Calculated properties

V3Pd4 [Cmmm], Zn substituting for Pd (15-fold site), 1 in 16
functional: r2SCAN+SOC
substitution energy: -0.43 eV

AlCu₂InNi₂Ti₂ [P4̄m2, No. 115], neutral missing Ti atom (v_Ti) (14-fold site), supercell of 32 atoms
functional: PBEsol
density of states within about 0.4 eV of the Fermi level: 0.562 states/eV per atom